free-standing (011) slab of polar orthorhombic (Pca21) Hf<sub>0.5</sub>Zr<sub>0.5</sub>O<sub>2</sub> with 8 cation layers, c as the polar axis, Hf and Zr alternating plane by plane, 37 Å² slab cell with 2 × (F replacing O on its negative face plus F⁻ added on its positive face) / r2SCAN+rVV10 (remark: not checked against measurements; it may have no barrier to the lower form; only metastable) / ⟨q<sub>Bader</sub>⟩ of cations in cation layer 7 (numbered from the surface that P points to) 2.68 e / ⟨q<sub>Bader</sub>⟩ of cations in cation layer 8 (numbered from the surface that P points to) 2.61 e